Compound	Case	Theory	Remark	¹¹⁵In isotropic hyperfine constant [MHz]	Axial hyperfine parameter b for indium-115 (with A∥ = a + 2b) [MHz]
bixbyite In2O3	In-site Ag (AgIn), charge -1, spin 1/2, on the In site with 6 O at a mean 2.19 Å, about C2 symmetry, nucleus: In with 6 O at 2.15 to 2.19 Å, 3.75 Å from the atom with the most spin, mean of 2 alike	DD-PBE0 on HSE06 geometries	the isotropic part lacks core polarization	-13.2	1.63
ZB InP	vacancy–C complex (VP–CP), charge +1, spin 1/2, about Cs symmetry, nucleus: In with 3 P at 2.53 to 2.54 Å, with the most spin	PBEsol on HSE06 geometries	this charge is never the stable one; the isotropic part lacks core polarization	483	67.3